Compound, Symmetry, Method, Distance to the next valence band [eV]
Rb2(SH)Br, P21/m, r2SCAN+rVV10, 0.02
Ca2AlNbO6, "I4/m, No. 87", DFT-r2SCAN, 0.00
RbPaNb2O8, P-3m1, DFT-r2SCAN, 0.04
CsLu5Se8, "C2/m, No. 12", r2SCAN+rVV10, 0.00
InPS4, "I-4, No. 82", DFT-r2SCAN, 0.40
In2GaAlS4, "I-4, No. 82", r2SCAN+rVV10, 0.38
Na2NbF7, "C2/c, No. 15", DFT-r2SCAN, 0.00
SrGa2Br6, "R3, No. 146", r2SCAN+rVV10, 0.95
C4H5FO2, "P21/c, No. 14", r2SCAN+rVV10, 0.00
C8H14O6, "P21, No. 4", r2SCAN+rVV10, 0.00
SrGeO3, P21/c, DFT-r2SCAN, 0.00
NaTlIn2Cl4, P2/m, r2SCAN+rVV10, 1.92
BiIrS, "P213, No. 198", DFT-r2SCAN, 0.23
Pr2SiO4Te, "Pbcm, No. 57", DFT-r2SCAN, 0.00
BaSi2O2N2, "Pbcn, No. 60", DFT-r2SCAN, 0.00
C27H20Br2O3, P1, r2SCAN+rVV10, 0.03
Na2CdThS4, P2/m, DFT-r2SCAN, 0.34
C5H6S4, "C2/c, No. 15", r2SCAN+rVV10, 0.00
KAgSe, "P4/nmm, No. 129", r2SCAN+rVV10, 0.00
KInAl2Cl8, "R-3, No. 148", r2SCAN+rVV10, 0.77
C18H18O2S2, "P21/c, No. 14", r2SCAN+rVV10, 0.00
NH4Y(C2O4)(SO4)·H2O, "P21/c, No. 14", r2SCAN+rVV10, 0.00
ZnGeF6, "P-31c, No. 163", DFT-r2SCAN, 0.00
Li5AgS3, "C2/c, No. 15", DFT-r2SCAN, 0.06
Mg7Si2O8(OH)6 phase A, -, DFT-r2SCAN, 0.00
Fr2PbCl6, "Fm-3m, No. 225", r2SCAN+rVV10, 0.00
MgInAlO4, "P4122, No. 91", DFT-r2SCAN, 0.00
Ge2SiF8, C2/m, r2SCAN+rVV10, 0.51
CsKNbSe2S, "C2/m, No. 12", r2SCAN+rVV10, 1.30
C16H17NO2, "P-1, No. 2", r2SCAN+rVV10, 0.00
GaAsO4·H2O, "C2/c, No. 15", DFT-r2SCAN, 0.19
KAs4O6Br, "P6/mmm, No. 191", r2SCAN+rVV10, 0.51